DFT results

Compound & System & Functional & Remark & Principal ¹⁷⁷Hf hyperfine value (smallest in size) [MHz] & Principal ¹⁷⁷Hf hyperfine value (middle in size) [MHz] & Principal ¹⁷⁷Hf hyperfine value (largest in size) [MHz] \\
\hline
monoclinic HfO$_2$ & $\mathrm{H_{i}}$ defect, charge 0, spin 1/2, about C1 symmetry, nucleus: Hf with 7 O at 2.05 to 2.26 Å and 1 H at 2.13 Å, 2.13 Å from the atom with the most spin & HSE06 & this charge is never the stable one; the isotropic part lacks core polarization & 11.7 & 12.7 & 35.3 \\